Computed values

r2SCAN molecular dynamics run on initially bare Al(111), then modified (added Cl: 4.8 per nm²), recoil ejection of Cl from the surface, kick along the outward normal to the Cl atom, which has 1 Cl-Al bond to the surface and is outermost, 0.83 nm² cell at 0 K, one trajectory after a recoil of 6.594 eV finished: magnetization integrated over the atomic spheres of the Cl at 9.07 fs = 0.00 Bohr magnetons, magnetization integrated over the atomic spheres of the Cl at 19.7 fs = 0.00 Bohr magnetons, magnetization integrated over the atomic spheres of the Cl at 32.45 fs = 0.00 Bohr magnetons, magnetization integrated over the atomic spheres of the Cl at 45.23 fs = 0.32 Bohr magnetons, magnetization integrated over the atomic spheres of the Cl at 63.21 fs = 0.42 Bohr magnetons, magnetization integrated over the atomic spheres of the Cl at 80.18 fs = 0.43 Bohr magnetons
r2SCAN molecular dynamics run on Si(111) with an on-top H monolayer (one per top Si) in which Cl replaces H at an areal density of 0.9 nm⁻², recoil ejection of Cl from the surface, outermost Cl coordinated to 1 Si of the surface, one run after a 4.894 eV kick straight out along the normal, lateral cell area 1.15 nm², 0 K finished: magnetization integrated over the atomic spheres of the Cl at 10.29 fs = 0.00 Bohr magnetons, magnetization integrated over the atomic spheres of the Cl at 22.83 fs = 0.00 Bohr magnetons, magnetization integrated over the atomic spheres of the Cl at 38.23 fs = 0.00 Bohr magnetons, magnetization integrated over the atomic spheres of the Cl at 55.83 fs = 0.35 Bohr magnetons, magnetization integrated over the atomic spheres of the Cl at 80.03 fs = 0.42 Bohr magnetons